Calculated properties

[HISS] VPd3 in P63/mmc, #194, (0001) face, 4.4 Å thick layer: density of states within about 0.2 eV of the Fermi level = 0.384 states/eV per atom, spin polarisation near the Fermi level = 22.90 %, largest spin moment on one atom = 2.526 μB
[DFT-PBEsol] TaNb6Ru7 in C2/m, #12, (100) face, 9.2 Å thick layer: density of states within about 0.2 eV of the Fermi level = 0.864 states/eV per atom
[DFT-PBEsol] Ti5Ru in P63/mmc, (10-10) surface, 4.7 Å film: density of states within about 0.2 eV of the Fermi level = 1.583 states/eV per atom
[DFT-PBEsol] VPdAu in I4mm, #107, (110) face, 3.9 Å thick layer: density of states within about 0.2 eV of the Fermi level = 1.077 states/eV per atom, spin polarisation near the Fermi level = 6.19 %
[PBEsol+SOC] CoPtPdNi in I-4m2, #119, (100) face, 5.6 Å thick layer: density of states within about 0.2 eV of the Fermi level = 1.497 states/eV per atom, largest spin moment on one atom = 2.050 μB, largest orbital moment on one atom, in size = 0.176 μB
[DFT-HSE06] Pt3AuZn2 in P4/mmm, #123, (110) face, 10.1 Å thick layer (remark: doubtful): density of states within about 0.2 eV of the Fermi level = 0.249 states/eV per atom
[r2SCAN+D3(BJ)-ATM+SOC] BaAu2InBi in I-4m2, #119, (100) face, 4.7 Å thick layer (remark: doubtful): density of states within about 0.2 eV of the Fermi level = 0.663 states/eV per atom
[r2SCAN+rVV10] CoCu2Al in C2/m, #12, (010) face, 8.1 Å thick layer: density of states within about 0.2 eV of the Fermi level = 0.393 states/eV per atom, spin polarisation near the Fermi level = -14.99 %, largest spin moment on one atom = 1.861 μB
[DFT-r2SCAN] BaIn3Bi, film, in (100) orientation,, ~7 Å thick, outermost In replaced by Pb (remark: doubtful): density of states within about 0.2 eV of the Fermi level = 0.555 states/eV per atom
[DFT-PBEsol] Sc4ZrRu5 in P4/mmm, #123: density of states within about 0.2 eV of the Fermi level = 0.781 states/eV per atom, shear modulus (Hill average) = 66.89 GPa, Young's modulus (Hill average) = 176.7 GPa, elastic constant C11 = 289.2 GPa, elastic constant C12 = 105.0 GPa, elastic constant C13 = 100.6 GPa
[WC] Rh5Cu in P4/mmm, #123: density of states within about 0.2 eV of the Fermi level = 1.340 states/eV per atom
[r2SCAN+SOC] ZrTiCu in I4mm, #107: density of states within about 0.2 eV of the Fermi level = 0.571 states/eV per atom, mean Fermi velocity = 3.438 10⁵ m/s